With HSEsol, we obtain for Cl6Cs2InSb (Fm-3m) a total magnetic moment per atom of 0.00 μB per atom.